Calculated properties

When GaP0.6As0.4 (alloy, F-43m) is measured, the smallest direct gap is 2.16 eV (polycrystal, 1e+17 carriers per cm³, 300 K, electroreflectance). HSE06+D3(BJ) gives Ga5P3As2 [R3m] a calculated direct gap E_g,dir of 1.715 eV.
PBEsol gives InGaSb2 [Pm] a density ρ of 5.629 g/cm³ and an average nearest-neighbour interatomic distance of 2.706 Å.
revPBE gives Zr3Ti2N5 [C2/m] a D(E) averaged from about 0.2 eV below to about 0.2 eV above E_F of 0.391 states/eV per atom.
r²SCAN predicts that perovskite BaZrS3 [Pnma] has a bulk modulus B_0 of 54 GPa.
PET-MAD-S 1.6 (machine-learned potential) gives TiTaNb2Co4 [Amm2] (under uniaxial strain of +1.6% in the [001] direction) a volume of 13.7 Å³ per atom.
revPBE predicts that Sr2HfZrO6 [P4/mmm] (remark: doubtful: it includes the strain energy of another functional's geometry) has a formation energy per atom of -3.10 eV per atom.
r²SCAN predicts that CdNiO2 [R-3m] (+2.4% (0001) biaxial strain) has a magnetic moment per atom of 0.00 Bohr magnetons per atom.
r2SCAN+D3(BJ) gives InBSb2 [R3m] (1 GPa) a D(E) averaged from about 0.2 eV below to about 0.2 eV above E_F of 0.152 states/eV per atom and a ⟨v_F⟩ of 4.361 10⁵ m/s.
GW (G0W0 from PBEsol) gives Ga2Al2PAs3 [P-4m2] a calculated band gap of 1.66 eV.
PBE+D3(BJ) gives Sc3B5Sb8 [P3m1] a formation energy per atom of 0.22 eV per atom.
r2SCAN+rVV10 predicts that Ba2SiN2Cl2 [C2/m] has a conduction-band effective mass of 0.50 mₑ.
PET-OMat-S (machine-learned potential) predicts that V2TaNbO8 [C2/m] (+3% (100) biaxial strain) has a strain energy per atom of 17.26 meV per atom and an average of the two in-plane principal stresses (tension taken as positive) of 8.118 GPa.